DFT results

1. single-layer NbOI₂-type NbOFCl with F up and Cl down, relaxed from a polar start: DFT-PBEsol (remark: not checked against measurements; another form is lower than the polar one) effective charge of a metal atom over its polar displacement 10.3 e